When the (110) Ta2NbWC4 surface in P4mm, tetragonal (11.1 Å thin film) is calculated with DFT-PBEsol, the surface energy γ is 1.65 J/m2.
When the (010) Ga3Al3Sb2PAs3 surface in Cm, monoclinic (18.4 Å thin film) is calculated with PET-OMat-S (machine-learned potential), the surface energy γ is 0.53 J/m2.
We ran HSE12+SOC on the (100) surface of CaCuPtGe2 in I-4m2 (8.4 Å film) and found that its work function Φ is 4.00 eV.
We ran DFT-r2SCAN on substitutional strontium on the lanthanum site in BaLaNO in R3m, rhombohedral (substituted fraction x = 1/7) and found that its maximum local spin moment is 0.126 μB.
We ran HSE12s on CrSi2 (chromium disilicide) in Fddd, orthorhombic and found that its CBM effective mass is 0.45 m_0. When CrSi2 (C40, P6222) is measured, the electron mass is 20.2 m_e (density-of-states).
When the (100) surface of SrZnIn2Sn in I4mm (4.7 Å film) is calculated with DFT-PBEsol (remark: doubtful), the D(E) averaged from about 0.2 eV below to about 0.2 eV above EF is 0.650 states/eV per atom.
We ran DFT-r2SCAN on Co2Ni3Cu2 in I4mm, tetragonal and found that its heat of formation is 0.02 eV/atom.
When a thin film exposing the (11-20) face of NbRuCo (ca. 8 Å thick, outermost cobalt exchanged for copper) is calculated with optPBE-vdW, the calculated bandgap is 0.00 eV.
We ran DFT-r2SCAN on Ca3AgGa3Sn2 in P-62m, hexagonal and found that its volume per atom is 23.5 Å3/atom.
When Au substituting for Al (site 5 of 5) in TiAl3 in I4/mmm (2.08% Au) is calculated with DFT-HSE06, the D(E) averaged from about 0.4 eV below to about 0.4 eV above EF is 0.303 states/eV per atom.
When a neutral vacancy on the oxygen sublattice (site 2 of 4) in WRuIr2O8 in Cmm2, orthorhombic (24-atom simulation cell) is calculated with DFT-r2SCAN, the mean radial shift ⟨Δr⟩ of the defect's first neighbours (negative if inward) is -0.144 angstrom and the largest displacement of a host atom is 0.225 angstrom.
We ran LAK on the (10-11) Li2CeN2 surface in P-3m1, trigonal (10.7 Å thin film) (remark: doubtful: it includes the strain energy of another functional's geometry) and found that its surface energy γ is 0.68 J/m2.
We ran WC on Nb4AlB in P4/mcc, tetragonal and found that its D(E) averaged from about 0.4 eV below to about 0.4 eV above EF is 0.584 states/eV per atom.
We ran DFT-PBEsol on LaYNiCu in F-43m, cubic and found that its lowest zone-center optical phonon frequency (negative if imaginary) is 48.35 cm^-1.
We ran DFT-r2SCAN on substitutional iron on the aluminum site in D0c Pt3Al (substituted fraction x = 1/8) and found that its substitution energy E_sub is 1.97 eV.
When the (010) AgCu5 surface in Cmmm, orthorhombic (10.9 Å thin film) is calculated with r2SCAN+SOC, the work function Φ is 4.57 eV.
We ran DFT-PBEsol on Sr3In4Ge2 in C2/m, monoclinic and found that its calculated bandgap is 0.00 eV.
We ran DFT (LDA) on TiCo2Ge in Fm-3m and found that its D(E) averaged from about 0.2 eV below to about 0.2 eV above EF is 0.845 states/eV per atom, its mean Fermi speed is 1.885 10⁵ m/s, its spin polarization P close to the Fermi level is -16.70 % and its maximum local spin moment is 0.787 μB.
We ran DFT-PBEsol on the (100) ordered Sr0.2Ca0.8S surface in C2/m, monoclinic (5.8 Å thin film) and found that its valence band maximum below the vacuum level is 4.09 eV.
When substitutional lanthanum on the scandium site in ScCu2O4 in C2/c, monoclinic (substituted fraction x = 1/4) is calculated with DFT-r2SCAN, the unit-cell parameter a is 7.688 angstrom, the b is 9.471 angstrom, the lattice constant c is 5.502 angstrom, the average distance from the dopant site to its 8 nearest neighbors is 2.485 angstrom and the relative change in volume per atom is 5.432 %.
When K2PtIBr3 in Amm2, orthorhombic is calculated with DFT (LDA) (remark: doubtful: it includes the strain energy of another functional's geometry), the heat of formation is -1.31 eV/atom.
We ran DFT-r2SCAN on the (100) LaPtAuSi2 surface in P4/nmm, tetragonal (8.6 Å thin film) and found that its mean NN distance is 2.605 angstrom, its distance between the top and bottom atomic planes of the slab is 6.640 angstrom and its shortest interatomic distance is 2.389 angstrom.
When the (11-20) surface of rock-salt SnTe in Fm-3m (4.4 Å film) is calculated with vdW-DF2, the EA is 4.10 eV. Measurements on SnTe (Fm-3m) find an electron affinity of 4.2 eV (8e+20 carriers per cm³, from Al-Al2O3-SnTe junction, tunnelling).
When a neutral vacancy on the silicon sublattice (site 8 of 9) in Sn4GeSi9 in Cm, monoclinic (42-atom simulation cell) is calculated with DFT-r2SCAN (remark: doubtful: a label or description may not fit the structure that was computed), the mean radial shift ⟨Δr⟩ of the defect's first neighbours (negative if inward) is -0.583 angstrom and the largest displacement of a host atom is 2.136 angstrom.